r²SCAN predicts that substitutional Co on the Zn site (Co_Zn) in Hf₄ZnN₃ (P6₃/mmc, hexagonal) (sublattice concentration 1/6) has an average DOS within approximately ±0.4 eV of the Fermi level of 0.345 states/eV per atom.
HSE06+D3 predicts that AgBiOS (P4/nmm, tetragonal) has an atomic volume of 17.4 Å³/atom.